First-principles data

orthorhombic ordered Sn0.5Ge0.25Si0.25O2 (Cmm2); r²SCAN; orientationally averaged effective hole mass (harmonic average): 1.519 m_e; G_VRH: 129.4 GPa; E_Hill: 327.9 GPa; VRH Poisson's ratio: 0.267; longitudinal acoustic velocity (polycrystalline average): 8.036 km/s